DFT results

Compound  Symmetry  System  Method  Remark  Result
HfSiO4  I41/amd  Ni on Hf's site, net spin 3 μB at charge -1 and 2 μB at charge -2  DD-r2SCAN  such values missed their lab check  emission width at 0 K (electron capture at charge -1) 0.57 eV; emission width at 0 K (hole capture at charge -2) 0.55 eV
tetragonal (P42/nmc) HfO2 with Y on 12.5% of the cation sites and compensating vacancies on 3.12% of the O sites, with the dopants filling adjacent cation planes in turn, normal to the polar phase's b axis  -  stress-free, Hf28Y4O62 cell  r²SCAN  the same calculation in r2SCAN+rVV10 missed its lab check; the tetragonal cell is distorted, and is tetragonal only on average  energy relative to the polar Pca21 phase 2.3 meV per formula unit
amorphous SiO2 with 4.1 OH per nm²  -  band of the antisymmetric deformation of CH3 bonded to C (mixed with the scissor of CH2 bonded to C and N; 3 modes per cell) at the reacting site after the step O-H* + (O)2Hf(NEtMe)2* → (O)3Hf(NEtMe)* + HNEtMe (earlier: Hf(NEtMe)4 binds at O-H and loses NEtMe as HNEtMe, then the grafted group loses NEtMe as HNEtMe to another O-H), 1.5 nm² cell  GGA-PBEsol  such values missed their lab check in r2SCAN+rVV10; one small patch, and a learned potential made the glass; the product may have lower forms  harmonic wavenumber (intensity-weighted mean) 1416 cm-1
wurtzite AlN  P63mc  Zn on Al's site next to interstitial H, net spin 1 μB at charge -1 and 0 μB at charge -2  HSE06  one charge is never the lowest (negative U); the pair isn't bound at some charges; such values missed their lab check  emission width at 0 K (electron capture at charge -1) 0.80 eV; emission width at 0 K (hole capture at charge -2) 0.64 eV
vacant O site near the boundary between HfO2/SiO2 and a Si0.5Ge0.5(001) layer constrained to the in-plane Si lattice constant  -  0.3 Å into the Si0.5Ge0.5 from interface 1, the upper (001) face of Si0.5Ge0.5 against SiO2, total charge +1, reaction: Si-H-Si → Si-Si + H on a nearby anion  r²SCAN  one path at one site in one model; not checked against measurements  forward barrier 2.21 eV
wet-etch step in which aqueous OH⁻ breaks the Si-H bond of the silicon model cluster Si(SiH3)3-H  -  etchant at 1 mol/L, no additional explicit waters, associative path  ωB97M-V/C-PCM//B3LYP-D4  this method missed its lab check; with so few waters the barrier may be far off  Gibbs energy barrier at 25 °C (largest rise from the reactants or any minimum reached first) 44.4 kJ/mol; log10 of the Eyring rate per bond in s⁻¹ (25 °C, 1 mol/L of etchant) 5.0
amorphous In-Zn oxide (In:Zn = 1:1)  -  O atom (neighbours Zn at 1.90 Å (which has 4 O), Zn at 1.97 Å (4 O), Zn at 2.01 Å (4 O), In at 2.07 Å (5 O); 2.3 Å from the defect) at an O vacancy (charge +2; the missing O was bonded to 2 In and 2 Zn; nearest metals In at 2.2 Å, Zn at 2.3 Å, Zn at 2.5 Å, In at 2.7 Å and Zn at 2.9 Å), 1 eV broadening, energy scale calibrated to ZnO's measured peak  r2SCAN with half a core hole  such values missed their lab check; a learned potential made the glass; includes a lasting rearrangement of the glass  onset of the O K-edge absorption (where the cross-section reaches 0.25 Mb) 531.76 eV; centroid of the O K-edge absorption (over 528 to 548 eV) 539.03 eV; peak energy of the O K-edge absorption (1st of 4 peaks) 534.7 eV; peak energy of the O K-edge absorption (2nd of 4 peaks) 536.5 eV; peak energy of the O K-edge absorption (3rd of 4 peaks) 541.5 eV; peak energy of the O K-edge absorption (4th of 4 peaks) 546.1 eV
otherwise clean GaAs(110) at ε∥ = −1.5%  -  reaction CH3* + H* → CH4(g) (recombinative desorption) at two bonded surface atoms (Ga-CH3 and As-H), A = 1.31 nm² per surface cell  transition-state theory on HSE06-D3(BJ)//r2SCAN+rVV10  r2SCAN+rVV10 missed its lab check on barriers; a higher saddle may lie on the way  log10 of the rate constant of crossing the barrier in s⁻¹ (400 °C) 1.4; log10 of the rate constant of crossing the barrier in s⁻¹ (550 °C) 3.5; log10 of the rate constant of crossing the barrier in s⁻¹ (700 °C) 5.0